First-principles data

We ran MACE-MPA-0 (machine-learned potential) on hexagonal LaCu2Si3 (P6/mmm) and found that its bulk modulus is 94 GPa. When trigonal Zr3VP4 (P3m1) is calculated with PET-OMat-S (machine-learned potential), the bulk modulus is 138 GPa. We ran PBEsol on monoclinic VAu (P2/m) and found that its bulk modulus is 203 GPa. We ran EAM (force field) on tetragonal WPt4 (I4/m) and found that its bulk modulus is 222 GPa. We ran rVV10 on monoclinic SrIn2I4 (C2/m) and found that its bulk modulus is 13 GPa. When BeCd3Te4 (I-42m) is calculated with PBEsol, the bulk modulus is 46 GPa. When rhombohedral Hf2Ti3Ir (R-3m) is calculated with SevenNet-0 (machine-learned potential), the bulk modulus is 143 GPa. When trigonal Mg2Zn4S5Se (P3m1) is calculated with PBEsol, the bulk modulus is 68 GPa.